DFT results

r2SCAN predicts that Sc$_6$GaAs$_2$Se$_3$ (space group C2/m, monoclinic) has an imaginary part of the interband dielectric function at 3 eV of 8.5 and an imaginary part of the interband dielectric function at 5 eV of 8.6.
r2SCAN gives Sr$_2$InSn$_6$ (space group Immm, orthorhombic) an imaginary part of the interband dielectric function at 0.5 eV of 32, an imaginary part of the interband dielectric function at 0.75 eV of 16, an imaginary part of the interband dielectric function at 1 eV of 16, an imaginary part of the interband dielectric function at 1.25 eV of 20, an imaginary part of the interband dielectric function at 1.5 eV of 21 and an imaginary part of the interband dielectric function at 2 eV of 25.
r2SCAN predicts that Ni$_4$AuZn$_5$ (space group P4/mmm, tetragonal) has an imaginary part of the interband dielectric function at 0.5 eV of 44, an imaginary part of the interband dielectric function at 0.75 eV of 26, an imaginary part of the interband dielectric function at 1 eV of 21, an imaginary part of the interband dielectric function at 1.25 eV of 20, an imaginary part of the interband dielectric function at 1.5 eV of 19 and an imaginary part of the interband dielectric function at 2 eV of 12.
r2SCAN gives TiVGa (space group P4/nmm) an imaginary part of the interband dielectric function at 0.5 eV of 19, an imaginary part of the interband dielectric function at 0.75 eV of 30, an imaginary part of the interband dielectric function at 1 eV of 34, an imaginary part of the interband dielectric function at 1.25 eV of 34, an imaginary part of the interband dielectric function at 1.5 eV of 31 and an imaginary part of the interband dielectric function at 2 eV of 27.
r²SCAN+rVV10 gives Na$_2$Ag$_2$HfTe$_4$ (space group C2/m, monoclinic) an imaginary part of the interband dielectric function at 0.5 eV of 2.4, an imaginary part of the interband dielectric function at 0.75 eV of 2.0, an imaginary part of the interband dielectric function at 1 eV of 1.5, an imaginary part of the interband dielectric function at 1.25 eV of 1.7, an imaginary part of the interband dielectric function at 1.5 eV of 5.9 and an imaginary part of the interband dielectric function at 2 eV of 10.
r2SCAN gives LaPdSi$_3$ (space group P2/m, monoclinic) an imaginary part of the interband dielectric function at 0.5 eV of 44, an imaginary part of the interband dielectric function at 0.75 eV of 33, an imaginary part of the interband dielectric function at 1 eV of 26, an imaginary part of the interband dielectric function at 1.25 eV of 22, an imaginary part of the interband dielectric function at 1.5 eV of 20 and an imaginary part of the interband dielectric function at 2 eV of 17.
r2SCAN gives LaAl$_4$ (space group Imma, orthorhombic) an imaginary part of the interband dielectric function at 3 eV of 14 and an imaginary part of the interband dielectric function at 5 eV of 7.7.
r2SCAN gives Sc$_4$Pt$_2$Ga$_5$ (space group P2/m, monoclinic) an imaginary part of the interband dielectric function at 3 eV of 13 and an imaginary part of the interband dielectric function at 5 eV of 9.5.
r2SCAN gives YbPdZn (space group Pnma, orthorhombic) an imaginary part of the interband dielectric function at 0.5 eV of 100, an imaginary part of the interband dielectric function at 0.75 eV of 69, an imaginary part of the interband dielectric function at 1 eV of 42, an imaginary part of the interband dielectric function at 1.25 eV of 28, an imaginary part of the interband dielectric function at 1.5 eV of 22 and an imaginary part of the interband dielectric function at 2 eV of 17.
r2SCAN predicts that Ni$_4$CuGe (space group C2/m, monoclinic) has an imaginary part of the interband dielectric function at 3 eV of 10 and an imaginary part of the interband dielectric function at 5 eV of 8.3.
r2SCAN predicts that Mg2Rh3P (space group R-3m) has an imaginary part of the interband dielectric function at 0.5 eV of 55, an imaginary part of the interband dielectric function at 0.75 eV of 43, an imaginary part of the interband dielectric function at 1 eV of 32, an imaginary part of the interband dielectric function at 1.25 eV of 24, an imaginary part of the interband dielectric function at 1.5 eV of 23 and an imaginary part of the interband dielectric function at 2 eV of 26.
r2SCAN predicts that Sr$_4$Pd$_5$ZnP$_6$ (space group Immm, orthorhombic) has an imaginary part of the interband dielectric function at 0.5 eV of 30, an imaginary part of the interband dielectric function at 0.75 eV of 22, an imaginary part of the interband dielectric function at 1 eV of 18, an imaginary part of the interband dielectric function at 1.25 eV of 15, an imaginary part of the interband dielectric function at 1.5 eV of 13 and an imaginary part of the interband dielectric function at 2 eV of 11.
r2SCAN predicts that Nd$_2$Rh$_2$In (space group P4/mbm, tetragonal) has an imaginary part of the interband dielectric function at 3 eV of 16 and an imaginary part of the interband dielectric function at 5 eV of 6.5.
r2SCAN gives La3Pt2Ag2Ge4 (space group Immm) an imaginary part of the interband dielectric function at 0.5 eV of 43, an imaginary part of the interband dielectric function at 0.75 eV of 32, an imaginary part of the interband dielectric function at 1 eV of 19, an imaginary part of the interband dielectric function at 1.25 eV of 20, an imaginary part of the interband dielectric function at 1.5 eV of 16 and an imaginary part of the interband dielectric function at 2 eV of 12.
r2SCAN predicts that BaPt6Ga4 (space group P-6m2) has an imaginary part of the interband dielectric function at 3 eV of 13 and an imaginary part of the interband dielectric function at 5 eV of 6.9.
r2SCAN predicts that WRuIr$_2$ (space group Cmcm, orthorhombic) has an imaginary part of the interband dielectric function at 0.5 eV of 34, an imaginary part of the interband dielectric function at 0.75 eV of 32, an imaginary part of the interband dielectric function at 1 eV of 32, an imaginary part of the interband dielectric function at 1.25 eV of 37, an imaginary part of the interband dielectric function at 1.5 eV of 38 and an imaginary part of the interband dielectric function at 2 eV of 34.